Simulation summary

Manganese incorporated on the nitrogen sublattice in Ta$_{4}$N$_{3}$ (I4/mmm) (B1-derived structure with ordered vacancies, energetically preferred inequivalent site) was studied in PBEsol on r2SCAN geometries (remark: not checked against measurements), where its defect formation energy of dissolved Mn, chemical potentials set by bulk Mn and N$_{2}$ equals 6.53 eV.